Calculated properties

| Compound | Space group | Method | Result |
|---|---|---|---|
| HoH2Br | R-3m | r2SCAN+rVV10 | me* in the ab plane 0.75 mₑ; electron effective mass along c 0.98 mₑ |
| Pa₂PbSe₆ | P3̄1m | r2SCAN+rVV10 | me* in the ab plane 15 mₑ; electron effective mass along c 13 mₑ |
| TlRb₂CsCl₆ | R3̄ | r2SCAN+rVV10 | me* in the ab plane 1.4 mₑ; electron effective mass along c 1.5 mₑ |
| W₂MnKO₈ | C2/m | r2SCAN+U | electron mass parallel to the b-axis 26 mₑ; electron effective mass along a 48 mₑ |
| CsTe₄ | P2₁/c | r2SCAN+rVV10 | electron mass parallel to the b-axis 0.31 mₑ; electron effective mass at 11° from the normal to the ab plane 1.1 mₑ; effective mass mn* for electrons 11° away from the a axis 4.8 mₑ |
| RhLiP₄O₁₂ | C2/c | r²SCAN | electron effective mass along c 0.72 mₑ; electron mass parallel to the b-axis 0.96 mₑ |
| Tb₂Te₄O₁₁ | C2/c | r²SCAN | effective mass of electrons at an angle of 12° to the crystallographic c axis 1.4 mₑ; electron mass parallel to the b-axis 2.6 mₑ; electron eff. mass (12° off the (100) normal) 3.9 mₑ |
| Be₂PbTl₂F₈ | R3̄m | r2SCAN+rVV10 | me* in the ab plane 0.79 mₑ; electron effective mass along c 6.6 mₑ |